Calculations on the prereaction complex for gas-phase formation of CuH(OH)Cl from CuCl and H2O by oxidative addition (OA) (total electron spin 0) with PW6B95-D3(BJ)//ωB97X-D3(BJ) (remark: not checked against measurements) yield an enthalpy at 298 K relative to the separated reactants of -102.8 kJ/mol.
Calculations on the band of the bend of OH bonded to Si (mixed with the Si-O stretch of OH bonded to Si; umbrella of SiH3 bonded to O; the 2nd highest in wavenumber of 3 such; one mode per cell) at the reacting site after the step O-H* + SiH3(NiPr2) → O-SiH3* + HNiPr2 on a-SiO2 terminated by OH at an areal density of 4.1 nm⁻² (lateral cell size 1.5 nm²) with DFT (PBEsol) (remark: such values missed their lab check in r2SCAN+rVV10; one small patch, and a learned potential made the glass; the product may have lower forms) yield a harmonic wavenumber of 988 cm-1.
Calculations on the reaction [C5H14NSi]* + HfCpCl3 → Cl* + [C5H14NSi]Hf(C5H5)Cl2* (HfCpCl3 = trichloro(cyclopentadienyl)hafnium) at a full inhibitor layer of (dimethylamino)trimethylsilane (bound by SiMe3(NMe2) → SiC5H14N* + ½ H2; 1.9 per nm²) on clean (0001) surface of ruthenium (1.57 nm² surface unit cell, gas-phase pressure of 10 Pa) with transition-state theory on rev-vdW-DF2//r²SCAN+rVV10 (remark: not checked against measurements; an unconfirmed saddle; the product can fall back, so it assumes a further step that takes 1 s; with estimated vibrations) yield a log10 of the net rate per site in s⁻¹, ignoring competing reactions (150 °C) of -16.4, a log10 of the net rate per site in s⁻¹, ignoring competing reactions (250 °C) of -16.0 and a log10 of the net rate per site in s⁻¹, ignoring competing reactions (350 °C) of -15.8.
With harmonic transition-state theory on r²SCAN+rVV10//rev-vdW-DF2, we obtain for the reaction Al(N(CH3)2)2(Cp)* → Al(N(CH3)2)(Cp)* + N(CH3)2* on Al-terminated Al3Ta(110) (remark: the same calculation in rev-vdW-DF2 missed its lab check on barriers) a log10 of the forward rate constant in s⁻¹ (200 °C) of 6.6, a log10 of the forward rate constant in s⁻¹ (300 °C) of 7.8, a log10 of the forward rate constant in s⁻¹ (400 °C) of 8.6, a log10 of the backward rate constant in s⁻¹ (300 °C, per site at unit coverages) of 6.4 and a log10 of the reaction probability per collision from the gas (300 °C) of 0.0.